Calculated properties

a-ZrO₂/a-Al₂O₃ stack, Zr atom (bonded to 6 O at 2.00 to 2.40 Å and 1 Al at 3.20 Å; 2.0 Å from the defect's centre; 0.4 Å into the amorphous ZrO2 from the interface) at an O vacancy (charge +1; spin moment 1 μB; 0.5 Å into the amorphous Al2O3 from the interface) in a stack / PBEsol ΔSCF on HSE06 geometries (remark: atoms' shifts narrowly missed their lab check; one small model of the interface) / ΔEB^initial(Zr 3d) vs. the same atom without the defect 0.20 eV / final-state component of the Zr 3d CLS vs. the same atom in the defect-free cell -0.40 eV